Computed values

* K$_{3}$MgZnBiO$_{6}$ [C2]: PET-OMat-S (machine-learned potential) bulk modulus 81 GPa